Calculated properties

[r²SCAN] Sn2S3 (tin sesquisulfide), neutral sulfur vacancy defect (4-fold site) in a sheet, 30-atom supercell: electron affinity (EA) = 4.69 eV
[r2SCAN+D3(BJ)] CuSO4 (copper(II) sulfate) (P2_1/m), free-standing 2D crystal, thickness 1 layer (remark: not the ground state): electron affinity (EA) = 6.52 eV
[HSE06@PBE] Zn2STe (R3m), (11-20) surface, 4.0 Å film: electron affinity (EA) = 2.79 eV
[HSE] CaAuSb (P63mc), (10-10) surface, 4.0 Å film: electron affinity (EA) = 3.27 eV
[r²SCAN] NaBeP(100) surface (P4/nmm), d_slab = 9.4 Å: electron affinity (EA) = 2.22 eV
[HISS] BaH2TeO2F4(100) surface (Pmn2_1), d_slab = 8.2 Å: electron affinity (EA) = 1.42 eV
[HISS] Y2Te3 (yttrium sesquitelluride) (Fddd), (010) slab, d_slab = 12.1 Å: electron affinity (EA) = 3.94 eV
[N12-SX] Li2RaGeSe4(100) surface (I-42m), d_slab = 7.0 Å: electron affinity (EA) = 3.11 eV
[LDA] TiSn2S6, free-standing 2D crystal: electron affinity (EA) = 6.52 eV
[HSEsol+SOC] ordered GeS0.5Te0.5(110) surface (P2_1/m), d_slab = 16.4 Å: electron affinity (EA) = 4.17 eV
[LDA] ordered AlAs0.5Sb0.5(11-20) surface (P3m1), d_slab = 4.2 Å: electron affinity (EA) = 3.99 eV
[HISS] Rb2RhCo2S4(110) surface (Fmmm), d_slab = 9.8 Å: electron affinity (EA) = 2.77 eV
[LAK] GaAsO4 (gallium orthoarsenate) (C222_1), (110) slab, d_slab = 10.0 Å: electron affinity (EA) = 4.63 eV
[GGA-PBEsol] ordered In0.2Ga0.8P0.2As0.8(11-20) surface (R3m), d_slab = 8.1 Å: electron affinity (EA) = 4.04 eV
[r²SCAN] B5P2AsSb2(010) surface (Imm2), d_slab = 6.8 Å: electron affinity (EA) = 4.69 eV
[r2SCAN+D3(BJ)] KAs(001) surface (P2_12_12_1), d_slab = 5.8 Å: electron affinity (EA) = 0.85 eV